PBEsol + transition-state theory with r2SCAN vibrations predicts that Al3Hf in I4/mmm (stoichiometric crystal, D022 structure) (remark: the same calculation in r2SCAN missed its lab check on diffusion in compounds; a lower path may exist) has an Ea of Al net-transport diffusivity (not tracer) at 300 °C, ∥ c of 2.46 eV, a base-10 logarithm of the net-transport diffusion coefficient of aluminum along [001], as distinct from its tracer value, in cm²/s at 100 °C of -34.5, a base-10 logarithm of the net-transport diffusion coefficient of aluminum along [001], as distinct from its tracer value, in cm²/s at 300 °C of -22.9 and a base-10 logarithm of the net-transport diffusion coefficient of aluminum along [001], as distinct from its tracer value, in cm²/s at 400 °C of -19.7.